Computed values

When NH4CrF4 (P42/mbc, #135) is calculated with r2SCAN+U+rVV10, the mean Bader basin volume (N) is 14.3 Å³, the mean Bader basin volume (H) is 2.6 Å³, the mean Bader basin volume (Cr) is 7.3 Å³ and the mean Bader basin volume (F) is 13.6 Å³.